According to optB88-vdW, a freestanding sheet of HfSe$_{4}$Ta [#12] (2 layers thick) has a density of states within about 0.2 eV of the Fermi level of 0.383 states/eV per atom. At the DFT (LDA) level, ordered Ta$_{0.5}$Nb$_{0.5}$C(110) [#123] (11.1 Å thick film) shows a density of states within about 0.2 eV of the Fermi level of 0.347 states/eV per atom. At the DFT-PBEsol level, NiSb$_{2}$ [#58] shows a density of states within about 0.2 eV of the Fermi level of 0.433 states/eV per atom. According to r2SCAN+rVV10, Li2AgSn [F-43m] has a density of states within about 0.2 eV of the Fermi level of 0.265 states/eV per atom and a mean Fermi velocity of 10.20 10⁵ m/s. According to DFT-PBEsol, the (11-20) surface of PdPtTe2 [P-3m1] (4.2 Å film) has a density of states within about 0.2 eV of the Fermi level of 1.145 states/eV per atom. At the DFT-r2SCAN level, Ge$_{3}$Y [#63] shows a density of states within about 0.2 eV of the Fermi level of 0.292 states/eV per atom. At the DFT-PBEsol level, the (100) surface of Ni2GaSb [Pmn21] (3.6 Å film) shows a density of states within about 0.2 eV of the Fermi level of 0.820 states/eV per atom. According to DFT-r2SCAN, a (11-20) film of AuPdSn2 (about 8 Å thick, with Pb for the outermost Sn) has a density of states within about 0.2 eV of the Fermi level of 0.571 states/eV per atom. According to DFT-PBE, a (001) thin film of Pd (thickness ≈ 14 Å, Cu substituted for the outermost Pd) (remark: doubtful) has a density of states within about 0.2 eV of the Fermi level of 1.357 states/eV per atom and a largest spin moment on one atom of 0.357 μB. According to DFT-PBEsol, SiTi$_{2}$Zn [#47] has a density of states within about 0.2 eV of the Fermi level of 0.773 states/eV per atom, a shear modulus (Hill average) of 62.22 GPa, a Young's modulus (Hill average) of 162.6 GPa, a Poisson's ratio (Hill average) of 0.306, a longitudinal speed of sound in a polycrystal of 6.392 km/s and a transverse speed of sound in a polycrystal of 3.376 km/s. At the LDA (VWN) level, TaW$_{2}$(10$\bar{1}$0) [#164] (15.8 Å thick film) shows a density of states within about 0.2 eV of the Fermi level of 0.702 states/eV per atom. At the DFT-r2SCAN level, B2 AuLu [#221] shows a density of states within about 0.2 eV of the Fermi level of 0.470 states/eV per atom and a mean Fermi velocity of 7.679 10⁵ m/s. At the DFT-PBE level, CoFeNi(010) [#44] (3.5 Å thick film) shows a density of states within about 0.2 eV of the Fermi level of 1.523 states/eV per atom, a spin polarisation near the Fermi level of -78.29 % and a largest spin moment on one atom of 2.795 μB. At the DFT-PBE level, 2H AlCu$_{3}$ martensite(100) (6.4 Å thick film) shows a density of states within about 0.2 eV of the Fermi level of 0.442 states/eV per atom. According to DFT-PBEsol, Co2Ni2Cu [Immm] has a density of states within about 0.2 eV of the Fermi level of 1.179 states/eV per atom, a spin polarisation near the Fermi level of -71.82 % and a largest spin moment on one atom of 1.616 μB. At the vdW-DF level, N$_{2}$SrZn$_{2}$ [#10] shows a density of states within about 0.2 eV of the Fermi level of 0.188 states/eV per atom. At the DFT-r2SCAN level, a (100) thin film of Ge$_{2}$NiPd (ca. 9 Å thick, in the ordered crystal's own setting, outermost Ni sites occupied by Ir) shows a density of states within about 0.2 eV of the Fermi level of 0.460 states/eV per atom. According to DFT-PBE, CoFe(010) [#74] (4.0 Å thick film) has a density of states within about 0.2 eV of the Fermi level of 0.842 states/eV per atom, a spin polarisation near the Fermi level of -65.78 % and a largest spin moment on one atom of 2.716 μB. At the DFT-r2SCAN level, a (100) thin film of GaMnNi$_{2}$ (film thickness ca. 8 Å, Miller indices {110} in the underlying tetragonal lattice, Re substitution at the outermost Mn positions) shows a density of states within about 0.2 eV of the Fermi level of 0.674 states/eV per atom, a spin polarisation near the Fermi level of -0.27 % and a largest spin moment on one atom of 3.579 μB. At the DFT-r2SCAN level, orthorhombic B$_{2}$Ru(100) (5.7 Å thick film) shows a density of states within about 0.2 eV of the Fermi level of 0.334 states/eV per atom. According to DFT (LDA), a freestanding sheet of NbSe$_{4}$W [#8] (1-layer-thick film) has a density of states within about 0.2 eV of the Fermi level of 0.614 states/eV per atom. According to DFT-PBEsol, GeMoSi [#65] has a density of states within about 0.2 eV of the Fermi level of 0.148 states/eV per atom. According to DFT-r2SCAN, orthorhombic Cu$_{2}$GeSe$_{3}$ has a density of states within about 0.2 eV of the Fermi level of 0.124 states/eV per atom. According to DFT-PBE, a (100) thin film of SiTi (thickness ≈ 11 Å, Ta substituted for the outermost Ti) (remark: doubtful) has a density of states within about 0.2 eV of the Fermi level of 0.645 states/eV per atom. According to rVV10, Al$_{2}$CuRh(110) [#123] (8.4 Å thick film) has a density of states within about 0.2 eV of the Fermi level of 0.434 states/eV per atom. At the DFT (LDA) level, Au$_{5}$Mn$_{2}$(100) [#12] (4.5 Å thick film) shows a density of states within about 0.2 eV of the Fermi level of 0.483 states/eV per atom, a spin polarisation near the Fermi level of -34.44 % and a largest spin moment on one atom of 4.144 μB. At the PBEsol+U level, Ir$_{2}$O$_{8}$TiW(001) [#71] (9.8 Å thick film) shows a density of states within about 0.2 eV of the Fermi level of 0.319 states/eV per atom. According to PW91, LiAg [P63/mmc] has a density of states within about 0.2 eV of the Fermi level of 0.308 states/eV per atom and a mean Fermi velocity of 10.45 10⁵ m/s. According to DFT-PBEsol, CoMoTi [#46] has a density of states within about 0.2 eV of the Fermi level of 1.033 states/eV per atom. According to DFT-r2SCAN, BeCuIrLi [#216] (remark: doubtful) has a density of states within about 0.2 eV of the Fermi level of 0.209 states/eV per atom. At the DFT-PBE level, C$_{3}$NbTa$_{2}$(10$\bar{1}$0) [#164] (10.8 Å thick film) shows a density of states within about 0.2 eV of the Fermi level of 0.396 states/eV per atom. According to DFT-PBEsol, Ni$_{3}$Sb$_{2}$Sn$_{2}$ [#12] has a density of states within about 0.2 eV of the Fermi level of 0.433 states/eV per atom.